Compound; Space group; System; Theory; Remark; E_f [eV]
Al5Ga2P5As2; Cm; neutral aluminum vacancy (site 5 of 5), 28-atom cell, from the pure elements; DFT-LDA; doubtful: it includes the strain energy of another functional's geometry; 4.87